Calculated properties

| Formula | Symmetry | Functional | Total magnetic moment per atom [μ_B/atom] |
|---|---|---|---|
| trigonal indium tin selenide (In₂SnSe₃) | P3m1 | r²SCAN | 0.00 |